Simulation summary

HSE06 on r2SCAN+rVV10 geometries gives Pca2_1 HfO2:(Gd,Ti) with 6.25% Gd and 3.12% Ti on the cation sublattice and 1.56% charge-compensating V_O on the O sublattice (zero stress, one Hf29Gd2TiO63 SQS supercell, best unconstrained minimum-energy path found for switching 32 f.u.) (remark: not checked against measurements) a ferroelectric switching barrier of 30.6 meV per formula unit.

LDA predicts that Hf0.5Zr0.5O2:Ca (Pca2₁, 3.12% cation-site substitution, 1.56% of O sites vacant for charge balance) (film orientation (111), biaxial strain -3%, one Zr16Hf15CaO63 SQS, switching path: uniform, via Pbcm, oxygen through the cation planes) (remark: not checked against measurements) has a ferroelectric switching barrier of 121.8 meV per formula unit, an energy difference between the reversed and initial states at fixed dopant positions of 2.1 meV per formula unit and a Ps = ΔP/2 along the c axis of 64.9 μC/cm2.

r2SCAN gives gadolinium-doped wurtzite Al0.75Sc0.25N (8.33% of cation sites) (zero stress, one Al32Sc12Gd4N48 SQS supercell, best unconstrained minimum-energy path found for switching 48 f.u.) (remark: not checked against measurements) a ferroelectric switching barrier of 62.9 meV per formula unit.

r2SCAN predicts that polar orthorhombic (Pca21) Hf0.5Zr0.5O2 with La on 6.25% of the cation sites and compensating vacancies on 1.56% of the O sites ((111) film at +1% biaxial strain, one quasi-random Hf15Zr15La2O63 cell, uniform polarization reversal with the polar and spacer layers swapping roles) (remark: not checked against measurements) has a ferroelectric switching barrier of 41.4 meV per formula unit, an energy difference between the reversed and initial states at fixed dopant positions of 20.9 meV per formula unit and a Ps = ΔP/2 along the c axis of 41.5 μC/cm2.

r2SCAN predicts that Si-substituted wurtzite Al0.75Sc0.25N (cation-site fraction 6.25%) with compensating cation vacancies (cation-site fraction 2.08%) (zero stress, one Al32Sc12Si3N48 SQS supercell, best unconstrained minimum-energy path found for switching 48 f.u.) (remark: not checked against measurements) has a ferroelectric switching barrier of 67.1 meV per formula unit.

LDA predicts that Hf0.5Zr0.5O2:Mg (Pca2₁, 3.12% cation-site substitution, 1.56% of O sites vacant for charge balance) ((001)-oriented film at -1% epitaxial strain, biaxial, one Zr16Hf15MgO63 special quasirandom structure, uniform switching in which polar layers become spacers and vice versa) (remark: not checked against measurements) has a ferroelectric switching barrier of 53.7 meV per formula unit, an energy difference between the reversed and initial states at fixed dopant positions of 23.3 meV per formula unit and a Ps = ΔP/2 along the c axis of 55.1 μC/cm2.

HSE06 on r2SCAN+rVV10 geometries gives o-ZrO2:Ge (Pca2₁, 6.25% of cations) with the dopants filling successive neighbouring cation planes stacked along [010] (uniform switching with interconversion of polar and spacer layers, Zr30Ge2O64 supercell, no external stress) (remark: not checked against measurements; the path passes a structure below both polar states) a ferroelectric switching barrier of 5.7 meV per formula unit.

PBEsol gives boron-doped wurtzite AlN (4.17% of cation sites) ((0001) film, εxx = εyy = -3%, single SQS cell (Al46B2N48), lowest unconstrained switching pathway found, 48 f.u. switched) (remark: not checked against measurements) a ferroelectric switching barrier of 96.1 meV per formula unit.

r2SCAN gives polar orthorhombic (Pca21) ZrO2 with Y on 3.12% of the cation sites and Nb on 3.12% of the cation sites (zero stress, one Zr30YNbO64 SQS supercell, best unconstrained minimum-energy path found for switching 32 f.u.) (remark: not checked against measurements) a ferroelectric switching barrier of 31.8 meV per formula unit.

PBEsol predicts that indium-doped wurtzite Al0.67Sc0.33N (8.33% of cation sites) (zero stress, one Al28Sc16In4N48 SQS supercell, best unconstrained minimum-energy path found for switching 48 f.u.) (remark: not checked against measurements) has a ferroelectric switching barrier of 63.0 meV per formula unit.

LDA gives wurtzite Zn0.67Mg0.33O with Ti on 2.08% of the cation sites and compensating vacancies on 2.08% of the cation sites (stress-free, one quasi-random Zn30Mg16TiO48 cell, uniform polarization reversal through the layered hexagonal structure) (remark: not checked against measurements) a ferroelectric switching barrier of 33.8 meV per formula unit, an energy difference between the reversed and initial states at fixed dopant positions of 4.9 meV per formula unit and a Ps = ΔP/2 along the c axis of 81.7 μC/cm2.

HSE06 on r2SCAN+rVV10 geometries predicts that strontium-doped wurtzite Zn0.67Mg0.33O (8.33% of cation sites) (zero stress, one Zn28Mg16Sr4O48 SQS supercell, best unconstrained minimum-energy path found for switching 48 f.u.) (remark: not checked against measurements) has a ferroelectric switching barrier of 40.1 meV per formula unit.

PBEsol gives Pca2₁ HfO2 with 6.25% Ce on the cation sites ((111) film, εxx = εyy = 0%, single SQS cell (Hf30Ce2O64), lowest unconstrained switching pathway found, 32 f.u. switched) (remark: not checked against measurements) a ferroelectric switching barrier of 55.4 meV per formula unit.

HSE06 on r2SCAN+rVV10 geometries predicts that wurtzite AlN alloyed with Ca at 4.17% of the metal sites and O at 4.17% of the non-metal sites (stress-free, single Al46Ca2N46O2 special quasirandom structure, collective polarization reversal through the hexagonal-BN-like intermediate) (remark: not checked against measurements) has a ferroelectric switching barrier of 212.5 meV per formula unit.

PBEsol predicts that polar orthorhombic (Pca21) HfO2 with In on 12.5% of the cation sites and Ta on 12.5% of the cation sites (zero external stress, single Hf24In4Ta4O64 SQS cell, concerted ferroelectric switching by O migration across the cation layers via Pbcm) (remark: not checked against measurements) has a ferroelectric switching barrier of 155.0 meV per formula unit, an energy difference between the reversed and initial states at fixed dopant positions of 2.1 meV per formula unit and a Ps = ΔP/2 along the c axis of 68.6 μC/cm2.

HSE06 on r2SCAN+rVV10 geometries predicts that Hf0.5Zr0.5O2:Cd (Pca2₁, 3.12% cation-site substitution, 1.56% of O sites vacant for charge balance) (zero external stress, single Zr16Hf15CdO63 SQS cell, concerted ferroelectric switching by O migration across the cation layers via Pbcm) (remark: not checked against measurements) has a ferroelectric switching barrier of 178.4 meV per formula unit.

PBEsol gives yttrium-doped wurtzite GaN (8.33% of cation sites) (zero stress, one Ga44Y4N48 SQS supercell, best unconstrained minimum-energy path found for switching 48 f.u.) (remark: not checked against measurements) a ferroelectric switching barrier of 95.6 meV per formula unit.

r2SCAN+rVV10 predicts that Pca2₁ ZrO2 with 6.25% Ti on the cation sites ((001) film, εxx = εyy = +1%, single SQS cell (Zr30Ti2O64), lowest unconstrained switching pathway found, 32 f.u. switched) (remark: not checked against measurements; the path passes a structure below both polar states) has a ferroelectric switching barrier of 17.8 meV per formula unit.

LDA gives wurtzite AlN with La on 16.7% of the cation sites, with the dopants confined to every second basal plane (stress-free, Al40La8N48 cell, lowest unconstrained path found for polarization reversal in 48 formula units) (remark: not checked against measurements) a ferroelectric switching barrier of 57.5 meV per formula unit.

HSE06 on r2SCAN+rVV10 geometries predicts that polar orthorhombic (Pca21) Hf0.5Zr0.5O2 with Ti on 6.25% of the cation sites ((001) film at -3% biaxial strain, one quasi-random Hf15Zr15Ti2O64 cell, lowest unconstrained path found for polarization reversal in 32 formula units) (remark: not checked against measurements; the path passes a structure below both polar states) has a ferroelectric switching barrier of 29.6 meV per formula unit.

PBEsol gives Pca2₁ Hf0.5Zr0.5O2 with 3.12% Ti on the cation sites (at zero stress, one Zr16Hf15TiO64 SQS realization, spatially uniform switching, roles of polar and spacer layers exchanged) (remark: not checked against measurements; another path to the same state is lower) a ferroelectric switching barrier of 88.5 meV per formula unit.

HSE06 on r2SCAN+rVV10 geometries gives wurtzite AlN doped with Sc (33.3% of all cation sites), with the dopants restricted to alternating c-planes (σ = 0, Al32Sc16N48 cell, uniform +P → layered hexagonal → −P switching) (remark: not checked against measurements) a ferroelectric switching barrier of 101.1 meV per formula unit.

r2SCAN predicts that Al,F-codoped polar orthorhombic ZrO2 (Pca2₁) with Al on 6.25% of cation sites and F on 3.12% of anion sites (zero stress, single Zr30Al2O62F2 SQS, homogeneous polarization switching via the tetragonal phase) (remark: not checked against measurements) has a ferroelectric switching barrier of 41.9 meV per formula unit, an energy difference between the reversed and initial states at fixed dopant positions of 26.6 meV per formula unit and a Ps = ΔP/2 along the c axis of 41.4 μC/cm2.

HSE06 on r2SCAN+rVV10 geometries gives polar orthorhombic (Pca21) Hf0.5Zr0.5O2 with Sc on 6.25% of the cation sites and Ta on 6.25% of the cation sites (stress-free, one quasi-random Hf14Zr14Sc2Ta2O64 cell, uniform polarization reversal through the tetragonal structure) (remark: not checked against measurements) a ferroelectric switching barrier of 60.5 meV per formula unit.

HSE06 on r2SCAN+rVV10 geometries predicts that wurtzite AlN co-doped with Ca (8.33% of cation sites) and Si (8.33% of cation sites) (film orientation (0001), biaxial strain -1%, one Al40Ca4Si4N48 SQS, switching path: uniform, via layered hexagonal) (remark: not checked against measurements) has a ferroelectric switching barrier of 543.0 meV per formula unit.

HSE06 on r2SCAN+rVV10 geometries predicts that yttrium-doped wurtzite Al0.75Sc0.25N (16.7% of cation sites) (film orientation (0001), biaxial strain +3%, one Al28Sc12Y8N48 SQS, switching path: uniform, via layered hexagonal) (remark: not checked against measurements) has a ferroelectric switching barrier of 97.3 meV per formula unit.

PBEsol predicts that GaN in the wurtzite structure ((0001) film, +2% biaxial strain, homogeneous polarization switching via the h-BN-like structure) (remark: not checked against measurements) has a ferroelectric switching barrier of 464.2 meV per formula unit.

HSE06 on r2SCAN+rVV10 geometries predicts that Pca2_1 ZrO2:(Y,Sc) with 3.12% Y and 3.12% Sc on the cation sublattice and 1.56% charge-compensating V_O on the O sublattice (at zero stress, one Zr30YScO63 SQS realization, spatially uniform switching, roles of polar and spacer layers exchanged) (remark: not checked against measurements) has a ferroelectric switching barrier of 35.0 meV per formula unit.

PBEsol predicts that wurtzite GaN with Sc on 16.7% of the cation sites, with the dopants filling adjacent basal planes in turn (stress-free, Ga40Sc8N48 cell, lowest unconstrained path found for polarization reversal in 48 formula units) (remark: not checked against measurements) has a ferroelectric switching barrier of 90.5 meV per formula unit.

PBEsol predicts that polar orthorhombic (Pca21) HfO2 with In on 6.25% of the cation sites and Ta on 6.25% of the cation sites (zero stress, one Hf28In2Ta2O64 SQS supercell, best unconstrained minimum-energy path found for switching 32 f.u.) (remark: not checked against measurements) has a ferroelectric switching barrier of 57.0 meV per formula unit.

PBEsol predicts that lutetium-doped wurtzite GaN (4.17% of cation sites) (zero stress, one Ga46Lu2N48 SQS supercell, best unconstrained minimum-energy path found for switching 48 f.u.) (remark: not checked against measurements) has a ferroelectric switching barrier of 107.6 meV per formula unit.

r2SCAN+rVV10 predicts that polar orthorhombic (Pca21) Hf0.5Zr0.5O2 with Ga on 18.8% of the cation sites and compensating vacancies on 4.69% of the O sites (stress-free, one quasi-random Hf13Zr13Ga6O61 cell, uniform polarization reversal with oxygen crossing the cation planes, through Pbcm) (remark: not checked against measurements) has a ferroelectric switching barrier of 155.0 meV per formula unit, an energy difference between the reversed and initial states at fixed dopant positions of -0.9 meV per formula unit and a Ps = ΔP/2 along the c axis of 84.6 μC/cm2.